First-principles data

Compound  Symmetry  Functional  Result  experiment
two-layer pseudowollastonite (CaSiO3)  -  Boltzmann equation in r²SCAN  r2SCAN average phonon linewidth-to-frequency ratio at 300 K 8.5 %  -
La3N2Se  P-3m1  r2SCAN  enthalpy of formation -1.78 eV/atom  -
Zn2TeS  Cm  G0W0 with spin-orbit coupling  calculated energy band gap 2.29 eV  ZnS0.5Te0.5 (alloy): band gap = 2.36 eV
Ta3AlC2 MAX phase (0001)  -  r2SCAN  surface formation energy 2.62 J m-2  -